First-principles data

At the r2SCAN+rVV10//rev-vdW-DF2 level, the reaction CH2C(O)CHCHCH* + O* → CH2C(O)CHCCH* + OH* on Mo(110) (remark: the same calculation in rev-vdW-DF2 missed its lab check) shows a transition-state energy relative to the separately adsorbed reactants of 1.68 eV. At the HSE06 on r2SCAN+rVV10 geometries level, tetragonal (P42/nmc) HfO2 with Al on 12.5% of the cation sites, Ce on 6.25% of the cation sites and compensating vacancies on 3.12% of the O sites (stress-free, one quasi-random Hf26Al4Ce2O62 cell) (remark: the same calculation in r2SCAN+rVV10 missed its lab check; the tetragonal cell is distorted, and is tetragonal only on average) shows a relative energy with respect to the ferroelectric Pca2_1 phase of -55.3 meV per formula unit. According to RPBE on rescaled rev-vdW-DF2 geometries, Mg in place of one Si atom in the top plane of the Si-terminated NiSi2(111) surface (remark: the same calculation in rev-vdW-DF2 missed its lab check on pure metals) has an E$_f$(Mg_Si) with respect to solid Mg and Si of -0.32 eV and a segregation energy relative to the equivalent site 4.6 Å below the surface (negative if this site is favored) of -0.07 eV. According to r2SCAN+rVV10, an isolated W adatom at the A step of stepped Ru(0001) (square microfacet) (remark: this method missed its lab check on metal adatoms; the adatom is metastable, as it's lower once it enters or rearranges the surface; the slab's magnetism may be an artefact) has an E$_{ads}$ at the step foot (vs. free atom, negative = bound) of -7.880 eV. According to rev-vdW-DF2, a 3-atom W cluster on α-cristobalite SiO2(101) with 4.9 NH2 per nm² (lowest form found, unreacted with the surface) (remark: the same calculation in r2SCAN+rVV10 missed its lab check; may include a change of the surface itself; rests on an intact structure that is metastable against reacting with the surface; the surface is metastable, as it has a lower form) has a −E$_{form}$ per atom of the adsorbed cluster, relative to isolated adatoms (positive = stable) of 3.13 eV and a reaction energy for cluster(N) → cluster(N−1) + isolated adatom, all adsorbed of 4.78 eV. According to ωB97M-V//ωB97X-D3(BJ), the gas-phase dissociative electron attachment e⁻ + CH2FCF2 → CH2=CF2 + F⁻ (parent molecule: 1,1,2-trifluoroethyl radical) (remark: not checked against measurements) has a thermochemical threshold E$_{th}$(0 K) of -1.38 eV. According to transition-state theory on HSE06-D3(BJ)//r2SCAN+rVV10, the reaction O-[C3H9Si]* + Ru(EtCp)2 → O-Ru(EtCp)* + [C3H9Si]EtCp (Ru(EtCp)2 = bis(ethylcyclopentadienyl)ruthenium) at a full inhibitor layer of (dimethylamino)trimethylsilane (bound by SiMe3(NMe2) + H* → SiC3H9* + C2H7N; 2.5 per nm²) on amorphous HfO2 with 6.7 OH per nm² (1.19 nm² cell, gas at 10 Pa) (remark: not checked against measurements; from a constrained structure, not a true saddle; one patch of a glass that a learned potential made; the final products' energy is unknown; with estimated vibrations) has a log10(r$_{net}$ / s⁻¹) per site at 150 °C, competing reactions neglected of -53.9, a log10(r$_{net}$ / s⁻¹) per site at 250 °C, competing reactions neglected of -44.0 and a log10(r$_{net}$ / s⁻¹) per site at 350 °C, competing reactions neglected of -37.2. According to B2GP-PLYP-D3(BJ)//ωB97X-D3(BJ), the gas-phase dissociative electron attachment e⁻ + Ru(acac)(CO)2 → Ru(CO)2⁻ + acac (acac: acetylacetonato) (remark: not checked against measurements) has a thermochemical threshold E$_{th}$(0 K) of 2.95 eV. At the ωB97M-V//r2SCAN+rVV10 level, the reaction Ni(NH3)* + NH3(g) → Ni(NH3)2* at the added Ni atom (originally bonded to 4 Cl) on (10-14) surface of NiCl$_2$ with one extra NiCl$_2$ unit (A = 1.44 nm² per surface cell) (remark: not checked against measurements) shows a ΔE$_{uptake}$ of the ligand of -1.29 eV. According to r2SCAN, a Zn atom (bonded to 3 O; to 4 O without the defect; 2.47 Å from the defect) at an O vacancy (charge 0; the missing O was bonded to 1 In, 1 Ga and 2 Zn; nearest metals Zn at 1.8 Å, Ga at 1.9 Å, In at 2.0 Å, Zn at 2.5 Å and Zn at 3.7 Å) in amorphous InGaZnO4 (cooled at 270 K/ps) (remark: such values missed their lab check; a learned potential made the glass) has a ⁶⁷Zn quadrupolar coupling constant C_Q of 43.1 MHz and an asymmetry parameter η of the electric field gradient tensor of 0.63. According to DD-PBE0 on HSE06 geometries, substitutional C on the O site in monoclinic ZrO$_2$ (charge +3, spin 1/2, on the O site with 3 Zr at a mean 2.09 Å, about C1 symmetry, nucleus: O with 4 Zr at 2.14 to 2.32 Å, 2.56 Å from the atom with the most spin) has an isotropic ¹⁷O hyperfine constant A$_{iso}$ of -10.8 MHz, an electron–nuclear dipolar coupling constant T for ¹⁷O (A∥ = A$_{iso}$ + 2T) of -2.87 MHz, a nuclear quadrupole coupling constant of ¹⁷O of -0.97 MHz and a Voronoi atomic spin population ρ of 0.022 electrons. According to RPBE ΔSCF on r2SCAN+rVV10 geometries, an F atom (bonded to Si of the surface) of reacted hexafluorobutadiene (split into C4F5 (on Co and Si) and F (on Si)) on adsorbate-free (111) surface of CoSi$_2$ with Si/Co/Si as its top three atomic layers (areal coverage of 0.91 per square nanometer) (remark: its lab check passed, but had no case like this; other products may be lower) has a F 1s binding energy (referenced to the Fermi level, calibrated to one measured line) of 684.50 eV.